First-principles data

Crystal  Space group  System  Theory  Volume [Å³ per atom]
InGaScAlO6  R3, No. 146  +1% uniaxial strain parallel to [0001]  CHGNet 0.3.0 (machine-learned potential)  11
ZrSiC2  P-6m2, No. 187  -  DFT-LDA  13
CdZnSe2  R3m, No. 160  -  DFT (PBE)  27
CdMnZnS3  Imm2, No. 44  biaxial ε∥ = +0.75%, (001) plane  DFT (PBEsol)  21
Ba3ZrTi2O9  Cmm2, No. 35  biaxial ε∥ = -0.8%, (100) plane  DFT (r2SCAN)  13
Sn3ZnO4  P4mm  -  DFT-LDA  16
In2AlAs3  Imm2, No. 44  -  DFT (PBEsol)  26
Hf2N2O  C2/c, No. 15  biaxial ε∥ = -3%, (001) plane  DFT (PBEsol)  12
Sb6TeSe5  P3m1  -  optB88-vdW  30
Cd2SeTe  R3m  -  DFT (PBEsol)  31
Li4SiGeO6  Cm, No. 8  +2.4% uniaxial strain parallel to [001]  vdW-DF2  11
SnCdO2  P4mm, No. 99  under 3 GPa  DFT-LDA  15